Computed values

Q: What does PBE0-D3(BJ) give for the gas-phase reaction CrO2(NH2)2 → CrO2(NH2) + NH2?
A: The Cr-N distance to the leaving ligand in the reactant is 1.799 Å, the total Wiberg-Mayer bond order to the leaving ligand is 0.96, the relaxed force constant of the bond that breaks is 347 N/m, the Bader charge on the leaving ligand in the reactant is -0.35 e and the electronic dissociation energy to unrelaxed fragments is 295 kJ/mol.

Q: What does PBE0-D3(BJ) give for the gas-phase reaction Cr(guan)3 → Cr(guan)2 + guan (guan: N,N'-diisopropyl-2-dimethylamidoguanidinato)?
A: The Cr-N distance to the leaving ligand in the reactant is 2.075 Å, the total Wiberg-Mayer bond order to the leaving ligand is 0.81, the Bader charge on the leaving ligand in the reactant is -0.59 e and the electronic dissociation energy to unrelaxed fragments is 449 kJ/mol.